Q: What does r²SCAN+rVV10 give for a neutral missing mercury atom (VHg) in Mg$_3$HgTe$_4$ (P-43m, #215)?
A: The vacancy-induced change in total magnetic moment is 1.98 Bohr magnetons.

Task: estimate the r2SCAN meta-GGA result for YZr$_2$N$_3$ (Immm, #71).
Answer: calculated electronic band gap 0.0 eV

Task: estimate the r2SCAN meta-GGA result for BaCa2Ti2O7 (I4/mmm).
Answer: incompressibility 160 GPa

Task: estimate the r2SCAN meta-GGA result for LiEuAg$_2$P$_2$ (P-3m1, #164).
Answer: maximum atomic magnetic moment μ$_{max}$ 6.62 Bohr magnetons, μ_0M_s 0.00 T, magnitude of the spin polarisation P at the Fermi energy 0.00 % and FM stabilisation energy against the most favourable competing order -8 meV per magnetic atom

Task: estimate the r2SCAN meta-GGA result for BiPd2O4 (P-1).
Answer: incompressibility 105 GPa

Task: estimate the HSEsol result for Pb$_7$CdSn$_8$Te$_{16}$ (Cm, #8) (no spin).
Answer: formation enthalpy -0.3 eV/atom

Q: What does r2SCAN meta-GGA give for a (101)-oriented La$_2$SnSb surface (Cmcm, #63)?
A: The surface energy is 0.6 J m⁻².

Task: estimate the r²SCAN+rVV10 result for Bi$_2$Se$_2$S (Pnma, #62).
Answer: mean atomic volume 27 A^3/atom